Simulation summary

r²SCAN+SOC + Boltzmann transport with a constant mean free path predicts that LiAg2Al (Fm-3m) (r2SCAN structure) (remark: not checked against measurements) has a Δρ⊥/ρ0 (orbital, averaged over three axes, Bλ = 100 T·nm) of 0.47 %, a Δρ⊥/ρ0 (orbital, averaged over three axes, Bλ = 1000 T·nm) of 18 %, a longitudinal orbital magnetoresistance Δρ/ρ at Bℓ = 100 T nm, averaged over three axes of 0.20 % and a longitudinal orbital magnetoresistance Δρ/ρ at Bℓ = 1000 T nm, averaged over three axes of 8.2 %.

rev-vdW-DF2 predicts that scission of surface-bound CCHCH₂CCCHCHC into surface-bound CCH₂CHC and CCHCHC on Ru(0001) (remark: not checked against measurements) has a reaction energy with each species adsorbed separately of -0.50 eV.

CCSD(T)//ωB97X-D3(BJ) gives gaseous ZnMe(nPr) (name: methyl(propyl)zinc) (remark: not checked against measurements) an adiabatic ionisation energy of 8.44 eV.

RPBE//r²SCAN+rVV10 predicts that the etch step (*Si)GeCl3 + Cl(g) → *Si• + GeCl4(g) (Cl• breaking the last Ge-Si back bond, from the Ge side; once the site has reacted with 2 Cl2; Ge in place of the reacting Si atom) on (2×1)-reconstructed Si(100) carrying one Cl on every dimer atom (periodic surface cell, 1.18 nm² in area) (remark: r2SCAN+rVV10 missed its lab check on barriers; a lower path may exist; includes the strain of a crowded layer; semilocal DFT tends to lower or remove radicals' barriers; without the halogen atom's spin-orbit coupling) has a TS energy relative to separated reactants of 0.33 eV.